{"formula": "elemental silicon-I", "case": "interstitial Ru, charge: +1 e, spin state: S = 1/2, approximate point group: -42m (D2d)", "xc": "PBEsol on HSE06 geometries", "net spin on all the Ru atoms [electrons]": 0.37, "net spin on all the Si atoms [electrons]": 0.63}